Computed values

boron-doped diamond (Fd-3m, 3.12% of C sites substituted, 5.5×10²¹ cm⁻³), neutral dopants in a periodic supercell, undoped r2SCAN lattice parameters, without SOC / LAK on r2SCAN geometries (remark: not checked against measurements) / band velocity relative to the undoped band's (corrected for the array's band folding, at the Fermi surface): 0.97 / spectral weight kept by the unfolded band (at the Fermi surface): 84 % / share of the band on B (at the Fermi surface): 8.5 % / share of the band on the replaced atom before doping (at the Fermi surface): 3.1 %